Computed values

* BaCo2O4 [Cmc21]: r2SCAN+U formation enthalpy -1.74 eV per atom
* Rb2Fe4O7 [No. 162]: r²SCAN formation enthalpy -1.72 eV per atom
* tin(II) bromide iodide [No. 62]: r2SCAN+rVV10 mean atomic volume 33.5 Å³/atom
* BaInPbH [No. 156]: r²SCAN density 6.89 g cm⁻³, decomposition energy (negative if stable) 4 meV/atom, DOS at EF 0.00 per eV per atom
* Ni9Zn7B4 [No. 6]: r²SCAN formation enthalpy -0.24 eV per atom
* Mn2FeF6 [No. 2]: r2SCAN+U magnetic moment 0.67 μB per atom
* Li9Ti10Ni10Al11 [No. 115]: r²SCAN density 4.57 g cm⁻³, decomposition energy (negative if stable) 26 meV/atom, cohesive energy 4.14 eV per atom, DOS at EF 0.20 per eV per atom
* Cd2ThSe4 [No. 66]: r2SCAN+rVV10 formation enthalpy -1.20 eV per atom
* Ru4Pt4Sb [No. 65], compare: mixture: LDA theoretical LDA band gap 0.00 eV
* ThPt5Sn [No. 148]: GGA-PBEsol magnetic moment 0.00 μB per atom
* Mg2IrCu [Fm-3m]: r²SCAN density 8.53 g cm⁻³, cohesive energy 3.87 eV per atom, DOS at EF 0.33 per eV per atom
* antifluorite dirubidium sulfide: derived from G0W0 with the Bethe-Salpeter equation (from r2SCAN) theoretical absolute difference between the optical band gap and 3.1 eV 0.14 eV
* LaAcCl6 [No. 174]: r2SCAN+rVV10 formation enthalpy -2.91 eV per atom
* LaCo3Ni2 [No. 191], j: 1.1, double counting: fixed, kelvin: 600: PBEsol+DMFT at 600 K with J = 1.1 eV and a fixed double counting, paramagnetic band gap of the paramagnetic state from DMFT 0.0 eV, mass enhancement m*/m from DFT+DMFT 2.7, DMFT-calculated electronic heat capacity coefficient per f.u. 121.6 mJ/(mol K²), largest persistent on-site moment along one axis in the paramagnetic DMFT solution 1.1 Bohr magnetons, largest instantaneous local magnetic moment along one axis from DMFT 1.72 Bohr magnetons
* γ-calcium orthosilicate: r²SCAN magnetic moment 0.00 μB per atom
* Na3AlS3 [No. 5]: HSE theoretical band gap 4.03 eV